First-principles data

DFT (r2SCAN) run on MgHf2Mo in P4/mmm finished: interband ε2 (0.5 eV) = 64, interband ε2 (0.75 eV) = 30, interband ε2 (1 eV) = 17, interband ε2 (1.25 eV) = 21, interband ε2 (1.5 eV) = 28, interband ε2 (2 eV) = 19